First-principles data

Ni₂VPb (Cmmm) by r2SCAN -> net spin moment 0.00 μ_B/atom
Zr3WRe5 (R-3), (11-23) surface by r2SCAN -> specific surface energy 3.01 J/m2
Al₅Si₁₈C₂₀PN₄ (Pm), (100) facet by r2SCAN (remark: may be polar) -> specific surface energy 3.08 J/m2
NbTe₄ (P4/mcc) by r²SCAN+rVV10 -> elongation ratio of the Wulff shape 1.57, flatness of the Wulff polyhedron 1, largest {hkl} Wulff area fraction 36 %, ⟨γ⟩_Wulff 0.33 J/m2, 5 nm particle formation energy -0.288 eV atom⁻¹, degree of sphericity of the equilibrium crystal habit 0.93
La₂MnN₃ (Immm) by r²SCAN+rVV10 -> density ρ 6.87 g/cc, energy of cohesion 5.73 eV atom⁻¹
HfTa₂Ir₂CuInSn₂ (Imm2), (021) facet by r2SCAN (remark: may be polar) -> specific surface energy 2.08 J/m2
Ba₄ZrSe₆ (R3̄c), K substituting for Ba (K_Ba) by the study of a defect (r²SCAN, against HSE06's band edges, with one trapped carrier's self-interaction removed) -> defect formation energy for a midgap Fermi level, minimized over the allowed atomic chemical potentials -0.39 eV
chalcopyrite ZnGeP₂ (I4̄2d) by r2SCAN -> G 55 GPa, Young's modulus (Y) 136 GPa
Ca2NiO4 (Cmce) by r2SCAN -> incompressibility 151 GPa
La₃Ni₂B₂N₃ (I4/mmm) by r²SCAN+rVV10 -> density ρ 7.11 g/cc, energy above the convex hull of competing phases 7 meV/atom, energy of cohesion 6.12 eV atom⁻¹, DOS(EF) 0.35 per eV per atom; vs experiment: density 6.942 g/cm³ (tetragonal, calculated from X-ray cell)
CuV₃O₈ (P1̄) by r²SCAN+rVV10 -> net spin moment 0.00 μ_B/atom
Y₁₀O₉(O₂)₆ (P1) by r²SCAN+rVV10 -> G 64 GPa, Young's modulus (Y) 168 GPa